r2SCAN predicts that Ca2CoZnC [P4/mmm, tetragonal] has a mean Bader charge (Ca) of 1.36 e, a mean Bader charge (Co) of -0.23 e, a mean Bader charge (Zn) of -0.96 e and a mean Bader charge (C) of -1.52 e.
r2SCAN gives La5AuGe3 [P-62m] a magnetic moment of 0.19 μB/atom.
r2SCAN gives La3Sn4 [Cmcm, orthorhombic] an elastic constant (C44) of 29.1 GPa, an elastic constant (C55) of 45.5 GPa and an elastic constant (C66) of 35.6 GPa.
r²SCAN+U gives FrVMo2O8 [P-3m1, trigonal] an electron effective mass of 14.00 m_e.
r²SCAN+rVV10 gives AgGeO3 [Pmma] a hole density of states mass of 12 m_e, an effective density of valence states at 300 K of 1.1e+21 per cm³ and a distance to the next valence band of its spin of 0.00 eV.
r²SCAN+U+rVV10 shifted to the HSE06 gap gives CsCuFe2Br8 [C2/m, monoclinic] a computed onset above band gap of 0.04 eV, an onset of direct absorption at 10 per μm of 1.97 eV, a direct absorption at 589 nm of 22 per μm and an efficiency of an ideal solar cell 0.5 μm thick by direct absorption of 25.2 %.
r2SCAN predicts that RhPdPt2 [P4/mmm, tetragonal] has a nearest neighbours (Rh–Pt) of 2.73 Å and a nearest neighbours (Pd–Pd) of 2.75 Å.
r²SCAN+U+rVV10 predicts that K5MnCl8 [Cmmm, orthorhombic] has an other spins edge below the valence band top of 0.61 eV and an other spins edge above the conduction band bottom of 2.65 eV.